Calculations on Y2Co5As2 in P4/mmm with PET-OMat-S (machine-learned potential) yield an elastic stiffness coefficient c44 of 65.27 GPa, a Poisson's ratio (Hill) of 0.282, a longitudinal sound velocity vl (polycrystalline) of 5.163 km/s, a vt (polycrystal) of 2.845 km/s and a θD from the mean sound velocity of 380.5 K.